DFT results

rev-vdW-DF2 gives an ordered monolayer of the phosphonic acid C2H7O3P (R-PO(OH)2 → RPO3H* + H*, R = ethyl, H* on a surface anion) on clean (001) surface of monoclinic HfO$_{2}$ (3.79 molecules per nm², 1 per cell) an average number of bonds to the surface of 3 per molecule and an average length of the bonds between the molecule's oxygen and surface hafnium of 2.29 Å.
rev-vdW-DF2 predicts that an ordered monolayer of the carboxylic acid C13H10O2 (R-COOH → RCOO* + ½ H2, R = biphenyl-4-yl) on bare Ru(0001) (4.54 molecules per nm², 2 per cell) has an average number of bonds to the surface of 2 per molecule and an average length of the bonds between the molecule's oxygen and surface ruthenium of 2.09 Å.
rev-vdW-DF2 predicts that an ordered monolayer of the thiol C12H10S (R-SH → RS* + H*, R = biphenyl-4-yl, H* on a surface anion) on clean (0001) facet of α-phase Al$_{2}$O$_{3}$ (3.41 molecules per nm², 2 per cell) has an average number of bonds to the surface of 1 per molecule and an average length of the bonds between the molecule's sulfur and surface aluminum of 2.23 Å.
rev-vdW-DF2 gives an ordered monolayer of the carboxylic acid C13H10O2 (R-COOH → RCOO* + ½ H2, R = biphenyl-4-yl) on adsorbate-free W(110) surface (4.04 molecules per nm², 2 per cell) an average number of bonds to the surface of 2 per molecule and an average length of the bonds between the molecule's oxygen and surface tungsten of 2.08 Å.
rev-vdW-DF2 gives an ordered monolayer of the phosphonic acid C6H7O3P (R-PO(OH)2 → RPO3H* + ½ H2, R = phenyl) on adsorbate-free TiN(100) (3.2 molecules per nm², 2 per cell) an average number of bonds to the surface of 2 per molecule and an average length of the bonds between the molecule's oxygen and surface titanium of 2.09 Å.
rev-vdW-DF2 predicts that an ordered monolayer of the alkene C4H8 (Si-H* + R-CH=CH2 → Si-CH2CH2R*, R = ethyl) on H-passivated Si(111) surface with one H per top-layer Si (3.13 molecules per nm², 2 per cell) has an average number of bonds to the surface of 1 per molecule and an average length of the bonds between the molecule's carbon and surface silicon of 1.91 Å.
rev-vdW-DF2 predicts that an ordered monolayer of the carboxylic acid C7H6O2 (R-COOH → RCOO* + H*, R = phenyl, H* on a surface anion) on clean (-111) surface of monoclinic ZrO$_{2}$ (4.51 molecules per nm², 2 per cell) has an average number of bonds to the surface of 1.5 per molecule and an average length of the bonds between the molecule's oxygen and surface zirconium of 2.21 Å.
rev-vdW-DF2 gives an ordered monolayer of the thiol C6H6S (R-SH → RS* + ½ H2, R = phenyl) on adsorbate-free Ag(111) surface (3.97 molecules per nm², 2 per cell) (remark: without the metal adatoms that real thiolates bind) an average number of bonds to the surface of 3 per molecule and an average length of the bonds between the molecule's sulfur and surface silver of 2.67 Å.
rev-vdW-DF2 gives an ordered monolayer of the carboxylic acid C7H6O2 (R-COOH → RCOO* + ½ H2, R = phenyl) on adsorbate-free Co(0001) surface (4.76 molecules per nm², 2 per cell) an average number of bonds to the surface of 2 per molecule and an average length of the bonds between the molecule's oxygen and surface cobalt of 1.96 Å.
rev-vdW-DF2 gives an ordered monolayer of the thiol C7H8S (R-SH → RS* + ½ H2, R = benzyl) on adsorbate-free Au(111) surface (3.43 molecules per nm², 1 per cell) (remark: without the metal adatoms that real thiolates bind; without the herringbone reconstruction) an average number of bonds to the surface of 2 per molecule and an average length of the bonds between the molecule's sulfur and surface gold of 2.46 Å.
rev-vdW-DF2 predicts that an ordered monolayer of the aminosilane C16H21NSi (O-H* + R-SiMe2(NMe2) → O-SiMe2R* + HNMe2, R = biphenyl-4-yl) on α-cristobalite SiO2(101) with 4.9 single silanols per nm² (2.45 molecules per nm², 2 per cell) has an average number of bonds to the surface of 1 per molecule and an average length of the bonds between the molecule's silicon and surface oxygen of 1.69 Å.
rev-vdW-DF2 gives an ordered monolayer of the thiol C6HF5S (R-SH → RS* + H*, R = pentafluorophenyl, H* on a surface anion) on bare Cu2O(111) (3.23 molecules per nm², 2 per cell) (remark: a non-stoichiometric surface may be more stable; the molecules pull a cation off the surface, and may etch it) an average number of bonds to the surface of 2 per molecule and an average length of the bonds between the molecule's sulfur and surface copper of 2.19 Å.
rev-vdW-DF2 predicts that an ordered monolayer of the thiol C6H6S (R-SH → RS* + ½ H2, R = phenyl) on adsorbate-free Cu(100) surface (5.26 molecules per nm², 2 per cell) (remark: without the metal adatoms that real thiolates bind) has an average number of bonds to the surface of 4 per molecule and an average length of the bonds between the molecule's sulfur and surface copper of 2.35 Å.
rev-vdW-DF2 predicts that an ordered monolayer of the carboxylic acid C3H6O2 (R-COOH → RCOO* + H*, R = ethyl, H* on a surface anion) on bare anatase TiO$_{2}$(101) slab (5.17 molecules per nm², 2 per cell) (remark: protons moved, so the layer isn't quite the equation's product) has an average number of bonds to the surface of 1 per molecule and an average length of the bonds between the molecule's oxygen and surface titanium of 2.05 Å.
rev-vdW-DF2 gives an ordered monolayer of the phosphonic acid C12H11O3P (R-PO(OH)2 → RPO3H* + ½ H2, R = biphenyl-4-yl) on adsorbate-free Mo(110) surface (4.77 molecules per nm², 2 per cell) an average number of bonds to the surface of 3 per molecule and an average length of the bonds between the molecule's oxygen and surface molybdenum of 2.25 Å.
rev-vdW-DF2 gives an ordered monolayer of the silanetriol C6H8O3Si (O-H* + R-Si(OH)3 → O-Si(OH)2R* + H2O, R = phenyl) on β-Si$_{3}$N$_{4}$(0001) terminated with 6.0 OH nm⁻² and 6.0 NH nm⁻² (2 molecules per nm², 1 per cell) (remark: the silanes aren't cross-linked) an average number of bonds to the surface of 1 per molecule and a d(Si_mol–O_surf) of 1.63 Å.